With PBEsol, we obtain for Fe₅Pd₂PtNi₂ [P4mm] (using the Fe₅Co₂PtNi₂ cell parameters) a net magnetic moment μ of 1.61 μB/atom.
With PBEsol, we obtain for CoFe₃ [P4/mmm] a net magnetic moment μ of 2.27 μB/atom. As measured, CoFe3 (phase not stated) has a saturation moment per atom of 2.5 μB (approximate peak value of Fe-Co alloys near this composition).